| formula | space group | theory | volume [Å³/atom] |
|---|---|---|---|
| ordered HfRu2Sn0.5Si0.5 | No. 123 | DFT-r2SCAN | 15.5 |